Calculated properties

compound; space group; functional; unscreened plasma energy of free electrons [eV]; least unscreened plasma energy over polarisations [eV]; lowest plasmon [eV]; plasmonic quality −ε1/ε2 at 633 nm; sunlight absorbed by an opaque piece [%]; daylight through a 10 nm film [%]
Al4Cu8Y; I4/mmm, tetragonal; DFT-r2SCAN; 4.81; 4.68; 14.92; 0.72; 32; 31